Computed values

LaYCo (Immm), +0.8% strain applied along the [100] axis by r2SCAN -> frequency of the lowest Γ-point optical mode (negative values denote imaginary frequencies) 53.62 1/cm
MgTaNi₂ (P4/mmm) by HSE03 -> density of electronic states g(E) within roughly 0.2 eV on either side of the Fermi level 0.314 states/eV per atom, average v_F 5.803 10⁵ m/s
MgGa4 (I4/m) by MACE-MPA-0 (machine-learned potential) -> ΔE_f -0.07 eV atom⁻¹
Zn₂Ge₂PAs₃ (C2) by r2SCAN -> ΔE_f -0.24 eV atom⁻¹